Calculated properties

formula & symmetry & system & functional & result \\
\hline
In$_{3}$GaP$_{4}$ & P$\bar{4}$3m & Mg replacing Ga & DD-RSH-CAM & acceptor ionization energy (0/−1) 0.05 eV; charge-state transition level (0/−1) under the CBM 1.57 eV \\
(001) orthorhombic MnFeP surface & - & Mn termination above P & DFT (r2SCAN) & Δz of surface Mn (positive away from the slab center) -0.09 Å \\